Simulation summary

At the r²SCAN+rVV10 shifted to the HSE06 gap level, CsRbAuAs (P21/m) shows a long-wavelength limit of the optical refractive index n_∞ of 2.61, a high-frequency relative permittivity of 6.82, a n at 589 nm of 3.20, a birefringence Δn at long wavelengths of 0.457, an optical birefringence at 589 nm of 0.994 and a lowest photon energy with direct absorption coefficient α_dir ≥ 1 μm⁻¹ of 1.61 eV.
According to DFT (r2SCAN), tetragonal As3La2PPd4 (P-4m2) has a bulk modulus of 120 GPa.